Crystal	Space group	Method	Unscreened plasma frequency [eV]	√⟨v_F²⟩ [×10⁵ m/s]	ρλ [×10⁻¹⁶ Ω m²]	ħω_p,min [eV]	Largest principal plasma frequency [eV]	ρ × λ (best axis) [×10⁻¹⁶ Ω m²]
LaMg2SnSi	I4mm	r²SCAN	4.42	6.17	16.2	3.38	5.99	9.49
TiCrGaC	P-6m2, no. 187	r²SCAN	3.00	4.01	23.6	1.67	3.47	17.5
Zr4RuRh3	I4/mmm, no. 139	r²SCAN	5.23	4.84	9.25	5.07	5.53	8.95
Rb3U3SnSe8	R-3m	r2SCAN+rVV10	1.18	2.39	87.8	0.03	1.45	58.6